Computed values

The (010) surface of TiPtSi2 (#11) (5.6 Å thick film) was studied in PET-OMAD-S (machine-learned potential), where its surface energy equals 1.9 J/m2. The (010) surface of C54-TiSi2 (6.1 Å thick film) was studied in PBEsol, where its surface energy equals 2.2 J/m2. C_N (site 5 of 8) in ordered Ge0.5Si2.5N4 (#6) (with 6.25% carbon) was studied in PBEsol, where its net spin moment of the cell equals 0.999 μB and its largest spin moment on one atom equals 0.341 μB. Within r2SCAN, neutral V_Zr (next to 6 N) in Zr2CN (#123) (48-atom cell, μi = μi(pure element)) (remark: doubtful: it includes the strain energy of another functional's geometry) is found to have a formation energy of 3.1 eV. Neutral V_Fe in YScFe4 (#216) (simulation box of 24 atoms) was studied in LDA, where its density of states within about 0.4 eV of the Fermi level equals 1.073 states/eV per atom, its spin polarisation near the Fermi level equals -16.60 %, its net spin moment of the cell equals 19.25 μB and its largest spin moment on one atom equals 1.583 μB. HfGeSi4N8 (Pm) was studied in GFN1-xTB (tight binding), where its volume equals 12 Å³/atom. Neutral V_P (site 6 of 6) in InGa3Al2P6 (#1) (24-atom cell, μi = μi(pure element)) was studied in PBEsol+D3 (remark: doubtful: it includes the strain energy of another functional's geometry), where its formation energy equals 3.6 eV. Within PBEsol, Hf_Sc in YScIn2N4 (#166) (substitution level 1/4) is found to have a substitution energy of 1.0 eV. Within MACE-MPA-0+D3(BJ) (machine-learned potential), a neutral Li vacancy (2-fold site) in LiH2OBr (Cmcm) (40-atom cell, from the pure elements) is found to have a formation energy of 4.0 eV. A sheet of vulcanite (CuTe) (Pmmn) (1 layer) was studied in LDA, where its work function equals 4.6 eV. Ag3Ge (P-6m2) was studied in PBE, where its theoretical band gap equals 0.0 eV. A slab model of the (010) surface of Cu2Al3 (around 9 Å thick, {331} surface in the parent cubic setting, substitutional Sn on the outermost Al sites) was studied in PBEsol, where its mean distance to the nearest neighbour equals 2.551 Å, its height between the outermost atoms equals 8.776 Å and its distance from a replaced site to the nearest atom of the rest of the film equals 2.735 Å. Within PBE+D3(BJ), MnBiInTe4 (#160) is found to have a formation energy of -0.2 eV/atom. The (100) surface of ordered Cd0.5Hg0.5S (#31) (4.2 Å thick film) was studied in LDA, where its electron affinity equals 4.1 eV. Within r2SCAN, Mg2ZnO3 (#71) is found to have a theoretical smallest direct gap of 4.059 eV. ordered P2Se0.5S2.5 (#8) was studied in PBE+D3(BJ), where its density equals 3.158 g/cm³, its mean distance to the nearest neighbour equals 2.235 Å, its lattice constant a equals 12.69 Å, its lattice constant b equals 3.417 Å, its lattice constant c equals 8.819 Å and its β of the conventional cell equals 92.24 °.